crystal	space group	system	method	lattice constant a [Å]	lattice constant b [Å]	lattice constant c [Å]	mean distance from the doped site to its 4 nearest neighbours [Å]	change in volume per atom [%]
SnGe	#8	As_Ge center (next to 2 Ge and 2 Sn), sublattice concentration 1/18	r2SCAN meta-GGA	14.34	4.367	6.119	2.653	0.543